Calculated properties

IrIn5 (Pmma) / r2SCAN+rVV10 / density ρ 9.46 g/cc / energy above the convex hull of competing phases 21 meV atom⁻¹ / cohesive energy per atom 3.65 eV atom⁻¹ / density of states at the Fermi energy 0.33 per eV per atom
Y15C19 (P4/mnc) / r2SCAN / density ρ 5.01 g/cc / energy above the convex hull of competing phases 4 meV atom⁻¹ / cohesive energy per atom 6.54 eV atom⁻¹ / density of states at the Fermi energy 0.25 per eV per atom
In3CrO6 (R-3) / r2SCAN / density ρ 6.69 g/cc / energy above the convex hull of competing phases 17 meV atom⁻¹ / cohesive energy per atom 4.75 eV atom⁻¹
CaCu2Se2 (P-3m1) / r2SCAN / density ρ 5.53 g/cc / energy above the convex hull of competing phases 51 meV atom⁻¹ / cohesive energy per atom 3.96 eV atom⁻¹